Crystal  Space group  System  Method  Remark  Result
C2H7N3S2  P-1  at 1 GPa  HSE06+D3(BJ)  -  calculated smallest direct gap 2.465 eV
Ag3GeF7  R3m, no. 160  on the lattice of Ag3TiF7  r²SCANh  -  onset of strong absorption (10 per μm) 4.072 eV; reflectance at 589 nm 7.294 %; refractive index at 589 nm 1.740; extinction coefficient at 589 nm 0.000; refractive index at 193 nm 1.572; extinction coefficient at 193 nm 0.310
Sc4Pb3O9  R3, no. 146  -  HSE06  -  calculated band gap 3.21 eV
K3VTe4  I-43m  -  LDA  -  volume 33.5 Å³/atom
ZnHg3STe3  R3m, no. 160  -  GW (G₀W₀@r²SCAN)  -  calculated band gap 0.33 eV
VFe5Al4  P4/mmm  -  PBEsol  -  density 6.364 g/cm³; mean distance to the nearest neighbour 2.444 Å; lattice constant a 2.835 Å; lattice constant c 14.22 Å; mean distance from the V site to its 8 nearest neighbours 2.415 Å
calcium metavanadate  P-31m, no. 162  on the lattice of SrV2O6  B3LYP  -  calculated band gap 3.36 eV
SnNiCo2  P4/mmm, no. 123  -  PBEsol  -  energy of formation 0.01 eV/atom
Zn2STe  I-42d  -  LDA  doubtful: it includes the strain energy of another functional's geometry  energy of formation -0.61 eV/atom
SnCuAg2  Fm-3m, no. 225  at 4 GPa  PBEsol  -  calculated band gap 0.00 eV
Ti4HfN  C2/c, no. 15  -  PET-MAD-S 1.6 (machine-learned potential)  without LO-TO splitting  top optical phonon 552 cm-1
AgGa6Sn  Cmmm  Cmmm order  BEEF-vdW  doubtful: it includes the strain energy of another functional's geometry  energy of formation 0.07 eV/atom